orthorhombic Mn6SiB2 in Immm, no. 71 by DFT (r2SCAN) → theoretical density 6.66 g cm⁻³, E_hull (compound itself excluded from the hull) 84 meV/atom, cohesive energy Ec 4.29 eV per atom, density of states at the Fermi level 0.43 per eV per atom
triclinic V4O7 in P-1, no. 2 by r2SCAN+U+rVV10 → theoretical density 4.73 g cm⁻³, E_hull (compound itself excluded from the hull) -1 meV/atom
orthorhombic NbSi in Cmcm, no. 63 by DFT (r2SCAN) → theoretical density 6.55 g cm⁻³, E_hull (compound itself excluded from the hull) 41 meV/atom, cohesive energy Ec 6.16 eV per atom, density of states at the Fermi level 0.51 per eV per atom
WTc2Si in Fm-3m by DFT (r2SCAN) → theoretical density 12.11 g cm⁻³, E_hull (compound itself excluded from the hull) 1 meV/atom, cohesive energy Ec 6.61 eV per atom, density of states at the Fermi level 0.28 per eV per atom
hexagonal CaZnSn in P63mc, no. 186 by DFT (r2SCAN) → theoretical density 5.26 g cm⁻³, cohesive energy Ec 2.86 eV per atom, density of states at the Fermi level 0.085 per eV per atom
cubic ZrCoBi in F-43m, no. 216 by r2SCAN+rVV10 → theoretical density 10.19 g cm⁻³, E_hull (compound itself excluded from the hull) -93 meV/atom, cohesive energy Ec 4.94 eV per atom
Ag2Ga2TeS3 in C2 by DFT (r2SCAN) → theoretical density 5.10 g cm⁻³, E_hull (compound itself excluded from the hull) 25 meV/atom, cohesive energy Ec 3.34 eV per atom
BaPdS2 in Cmcm by DFT (r2SCAN) → theoretical density 4.94 g cm⁻³, E_hull (compound itself excluded from the hull) 5 meV/atom, cohesive energy Ec 4.45 eV per atom
orthorhombic Ni2SnP in Pnma, no. 62 by DFT (r2SCAN) → theoretical density 7.65 g cm⁻³, E_hull (compound itself excluded from the hull) -2 meV/atom, cohesive energy Ec 4.38 eV per atom, density of states at the Fermi level 0.30 per eV per atom
Fe2CoAl2B2 in Cmmm by DFT (r2SCAN) → theoretical density 5.94 g cm⁻³, E_hull (compound itself excluded from the hull) 6 meV/atom, cohesive energy Ec 5.18 eV per atom, density of states at the Fermi level 0.27 per eV per atom
orthorhombic KV3O7 in Pmmn, no. 59 by r2SCAN+U → theoretical density 3.08 g cm⁻³
rhombohedral Al2O3 in R-3, no. 148 by DFT (r2SCAN) → theoretical density 3.86 g cm⁻³, E_hull (compound itself excluded from the hull) 86 meV/atom, cohesive energy Ec 6.36 eV per atom; vs observed: Al2O3 (alumina): density 3.9 g/cm³; Al2O3 (phase not stated): cohesive energy 6.33 eV per atom (atomization enthalpy at 298 K, from measured heats, thermochemical cycle)
triclinic CuNiSe2 in P-1, no. 2 by DFT (r2SCAN) → theoretical density 6.47 g cm⁻³, E_hull (compound itself excluded from the hull) 33 meV/atom, cohesive energy Ec 3.66 eV per atom, density of states at the Fermi level 0.37 per eV per atom
GePN3 in Cc by DFT (r2SCAN) → theoretical density 4.03 g cm⁻³, E_hull (compound itself excluded from the hull) 28 meV/atom, cohesive energy Ec 4.60 eV per atom
orthorhombic Sc2Rh3Au3 in Pmmm, no. 47 by DFT (r2SCAN) → theoretical density 12.72 g cm⁻³, E_hull (compound itself excluded from the hull) 0 meV/atom, density of states at the Fermi level 0.79 per eV per atom
NaCl-type SnTe by r2SCAN+rVV10 → theoretical density 6.46 g cm⁻³, E_hull (compound itself excluded from the hull) -39 meV/atom, cohesive energy Ec 3.27 eV per atom; vs observed: density 6.5 g/cm³, cohesive energy 568 kJ/mol (heats of formation)
monoclinic Al2SnCl8 in C2/c, no. 15 by r2SCAN+rVV10 → theoretical density 2.49 g cm⁻³, E_hull (compound itself excluded from the hull) 10 meV/atom, cohesive energy Ec 3.62 eV per atom
Pr2Fe3CoGe4 in P-4m2 by DFT (r2SCAN) → theoretical density 7.50 g cm⁻³, E_hull (compound itself excluded from the hull) 51 meV/atom, density of states at the Fermi level 0.44 per eV per atom
orthorhombic SrNb2O4 in Pbcm, no. 57 by DFT (r2SCAN) → theoretical density 5.97 g cm⁻³, E_hull (compound itself excluded from the hull) -28 meV/atom, cohesive energy Ec 6.59 eV per atom
orthorhombic Sm2Pt3Ge5 in Ibam, no. 72 by DFT (r2SCAN) → theoretical density 10.98 g cm⁻³, E_hull (compound itself excluded from the hull) 20 meV/atom, density of states at the Fermi level 0.25 per eV per atom
α-FeSO4 in Cmcm by r2SCAN+U+rVV10 → theoretical density 3.69 g cm⁻³, E_hull (compound itself excluded from the hull) -69 meV/atom; vs observed: density 3.65 g/cm³ (α, CrVO4 type, powder, X-ray density)
tetragonal SrCu6As4 in I4/mmm, no. 139 by DFT (r2SCAN) → theoretical density 6.96 g cm⁻³, E_hull (compound itself excluded from the hull) 19 meV/atom, cohesive energy Ec 3.60 eV per atom, density of states at the Fermi level 0.31 per eV per atom
orthorhombic Sc3Ag4Al4 in Immm, no. 71 by DFT (r2SCAN) → theoretical density 5.54 g cm⁻³, E_hull (compound itself excluded from the hull) 36 meV/atom, cohesive energy Ec 3.79 eV per atom, density of states at the Fermi level 0.51 per eV per atom
Cr2AlC MAX phase by DFT (PBEsol) → theoretical density 5.51 g cm⁻³, E_hull (compound itself excluded from the hull) -48 meV/atom, density of states at the Fermi level 0.73 per eV per atom; vs observed: density 5.17 g/cm³ (polycrystal, dense hot-pressed sample)